Calculated properties

When LiCaAl2 (space group R-3m) is calculated with DFT-r2SCAN, the E_f is -0.2 eV atom⁻¹.
We ran DFT-r2SCAN on SrNa2GeO4 (space group Cmc21) and found that its calculated density is 4.11 g/cm³, its energy relative to competing phases is 37 meV per atom and its cohesive energy Ec is 4.62 eV atom⁻¹.
We ran r²SCAN+rVV10 on BaIO6N (space group Pmn21) and found that its calculated density is 4.00 g/cm³, its energy relative to competing phases is 73 meV per atom and its cohesive energy Ec is 3.98 eV atom⁻¹.
We ran G₀W₀@r²SCAN (with r²SCAN's spin-orbit coupling added) on scheelite-type W2BiNaO8 (space group I-4) and found that its calculated Eg^dir (G0W0+SOC) is 4.60 eV and its calculated offset of the smallest direct gap above the band gap in G0W0 with SOC is 0.40 eV.
We ran r²SCAN+rVV10 on hexagonal Mg3BN3 and found that its E_f is -1.1 eV atom⁻¹.
When Zn7Mo (space group Fm-3m) is calculated with DFT-PBEsol, the magnetic moment per atom is 0.0 μ_B/atom.
We ran DFT-r2SCAN on ZrHf2Se6 (space group P-31m) and found that its E_f is -1.6 eV atom⁻¹.
When BeK2GeSe4 (space group I-42m) is calculated with r²SCAN+rVV10, the E_f is -1.0 eV atom⁻¹.
When Au2BaSb2 (space group P4/nmm) is calculated with DFT-r2SCAN, the Fermi velocity (RMS average) is 6.57 10⁵ m/s and the intermediate-to-minimum plasma frequency ratio is 1.9.
When MoV4O13 (space group P1) (NM calculation) is calculated with DFT-r2SCAN, the V/N is 13 Å^3/atom.
We ran DFT-HSE06 on P4O7S (space group Pmc21) and found that its calculated band-gap energy is 5.1 eV.
We ran r²SCAN+rVV10 on ordered Ta0.5Nb0.5OCl2 (space group C2) and found that its calculated EP at the smallest direct gap is 0.01 eV.